Computed values

Compound; Space group; Case; experiment; Theory; Remark; E_f [eV]
GeSi2N4; Pm; neutral Ge vacancy (site 2 of 2), 28-atom cell, from the pure elements; -; DFT-PBE; doubtful: it includes the strain energy of another functional's geometry; 8.22
monoclinic Si5C4Ge; #8; neutral Si-site vacancy (V_Si) (site 5 of 5), relative to the pure elements, supercell of 30 atoms; -; DFT (r2SCAN); doubtful; 0.02
Sn2S2SeTe; P1; neutral Se-on-Sn antisite (site 3 of 4), 24-atom cell, from the pure elements; -; vdW-DF2; doubtful: it includes the strain energy of another functional's geometry; 1.31
trigonal GeSiCSn; #156; neutral Si self-interstitial (Si_i), relative to the pure elements, supercell of 32 atoms; -; DFT (LDA); doubtful; 3.97
trigonal Se; #154; neutral single vacancy (V_Se), relative to the pure elements, supercell of 27 atoms; -; DFT-PBEsol; -; 1.35
ScBiSb2Te6; -; neutral Te vacancy (site 4 of 6) in a sheet, 20-atom cell, from the pure elements; -; PET-OMat-S (machine-learned potential); -; 1.98
Pt3In5Al; P3m1; neutral In vacancy (site 2 of 5), 36-atom cell, from the pure elements; -; DFT-PBEsol; doubtful; 1.74
SnSi2Ge3; Imm2; neutral Ge vacancy (next to 2 Ge and 2 Si), 30-atom cell, from the pure elements; -; SevenNet-l3i5 (machine-learned potential); -; 2.22
hexagonal K6MnSe4; #186; neutral Se-site vacancy (V_Se) (7-fold site), relative to the pure elements, supercell of 44 atoms; -; DFT-PBE; doubtful: it includes the strain energy of another functional's geometry; 4.06
maldonite (Au2Bi); -; neutral Au-site vacancy (V_Au), 24-atom host supercell, Au-rich regime; -; MACE-MPA-0 (machine-learned potential); -; 0.38
α-Ti; P63/mmc; neutral Ti vacancy, 36-atom cell, from the pure elements; Ti (P63/mmc): vacancy formation energy 1.27 eV; MEAM (force field); -; 1.82
hexagonal MoTe2; -; neutral Mo-on-Te antisite (Mo_Te), 24-atom host supercell, Mo-rich regime; -; rev-vdW-DF2; -; 3.77
monoclinic Pt3PdGeSi3; #6; neutral Pt-on-Pd antisite (Pt_Pd), relative to the pure elements, supercell of 32 atoms; -; DFT (r2SCAN); doubtful: it includes the strain energy of another functional's geometry; -0.26
MgSnO2; Pm; neutral O vacancy (site 4 of 6), 24-atom cell, from the pure elements; -; MACE-MPA-0 (machine-learned potential); doubtful: it includes the strain energy of another functional's geometry; 4.18
orthorhombic BiInSb2Te6; #44; neutral Te-site vacancy (V_Te) (site 6 of 6), relative to the pure elements, supercell of 30 atoms; -; DFT-PBE; -; -0.21
trigonal Ga8Se5S3; #156; neutral Se-site vacancy (V_Se) (site 5 of 5), relative to the pure elements, supercell of 48 atoms; -; MACE-MPA-0+D3(BJ) (machine-learned potential); -; 2.52
monoclinic InGaAl2N4; #6; neutral Ga-on-Al antisite (Ga_Al) (site 1 of 2), relative to the pure elements, supercell of 32 atoms; -; PET-OMAD-S (machine-learned potential); -; 1.80
trigonal Be2YTaSi2; #164; neutral Ta-site vacancy (V_Ta), relative to the pure elements, supercell of 24 atoms; -; DFT-PBEsol; -; 3.00
zincblende GaSb; -; neutral Sb self-interstitial (Sb_i), 32-atom host supercell, Sb-rich regime; -; PET-OMat-S (machine-learned potential); -; 2.61
trigonal TiCoNiSi6; #156; neutral Co-on-Ni antisite (Co_Ni), relative to the pure elements, supercell of 36 atoms; -; DFT-PBEsol; -; -0.36
monoclinic Al8P3As5; #8; neutral As-on-P antisite (As_P) (site 2 of 3), relative to the pure elements, supercell of 32 atoms; -; DFT-PBE; -; 0.27
trigonal IrCu2; #164; neutral H at an interstitial site (H_i), -1.5% biaxial strain in the (0001) plane (cubic {111}), 27-atom supercell, Cu-rich conditions; -; SevenNet-0 (machine-learned potential); -; 0.46
Ga2AlAsSb2; P3m1; neutral Al-on-As antisite, 24-atom cell, from the pure elements; -; PET-OMat-S (machine-learned potential); -; 1.88
ZrTaSnSe6; P3m1; neutral Se interstitial, 36-atom cell, from the pure elements; -; MACE-MPA-0 (machine-learned potential); doubtful: it includes the strain energy of another functional's geometry; 1.93
monoclinic GaAlSb2; #6; neutral Ga-site vacancy (V_Ga) (site 1 of 3), relative to the pure elements, supercell of 24 atoms; -; DFT (LDA); doubtful; 2.19
monoclinic Ge4S2SeTe; #6; neutral Se-site vacancy (V_Se), relative to the pure elements, supercell of 32 atoms; -; r2SCAN+rVV10; doubtful: it includes the strain energy of another functional's geometry; 2.48
GeSi2; P-3m1; neutral Si-on-Ge antisite, under +1% of biaxial strain in the (0001) plane ({111} on the underlying cubic axes), 24-atom cell, Si-rich; -; DFT-PBEsol; -; 0.06
rhombohedral InAlAsSb; #160; neutral Al-site vacancy (V_Al), relative to the pure elements, supercell of 28 atoms; -; PET-MAD-S 1.6 (machine-learned potential); -; 0.95
tetragonal Pd4S; #114; neutral S-site vacancy (V_S), 40-atom host supercell, Pd-rich regime; -; DFT-PBEsol; -; 1.53
ZrTi3O8; C222; neutral H interstitial, 36-atom cell, from the pure elements; -; DFT-PBE; -; 0.37
WMoSe3Te; P3m1; neutral Te vacancy, 24-atom cell, from the pure elements; -; DFT-PBEsol; doubtful: it includes the strain energy of another functional's geometry; 2.30
ReNCl4; I4; neutral Cl-on-N antisite, 24-atom cell, from the pure elements; -; DFT (LDA); -; -0.35